GaZnCuSe₃ (space group Cm, #8) (temperature: 600, bands: hse06, carriers: electrons, doping: 19) was studied in AMSET without the carriers' screening of phonons (r²SCAN's bands fitted to HSE06's, with spin-orbit coupling), where its n-type Seebeck coefficient S (10¹⁹ cm⁻³, 600 K, AMSET) equals -151 μV/K, its (S²σ)_max (n-type, T = 600 K, AMSET) equals 6.6 μW/(cm K²), its maximum n-type power factor along the best axis at 600 K (AMSET) equals 7.7 μW/(cm K²), its best-to-worst-axis S²σ ratio at 600 K from AMSET, at the electron concentration that maximizes the best-axis S²σ equals 1.4 and its peak n-type ZT at 600 K with an assumed lattice thermal conductivity equals 0.32.